Simulation summary

Task: estimate the EV93 result for the (010) face of rubidium strontium tantalum oxide (RbSr2TaO5) in #71 (12.5 Å thick film).
Answer: ionization potential 4.3 eV

Task: estimate the DFT-HSE06 result for the (010) face of Ga3Al2As4Sb in #8 (8.2 Å thick film).
Answer: ionization potential 5.4 eV

Task: estimate the r2SCAN+D3(BJ) result for a sheet of WSSe in Pmma (2 layers).
Answer: ionization potential 5.3 eV

Task: estimate the r2SCAN+rVV10 result for the (11-20) face of cesium lithium bismuth bromide (CsLi2BiBr6) in #148 (10.4 Å thick film).
Answer: ionization potential 6.9 eV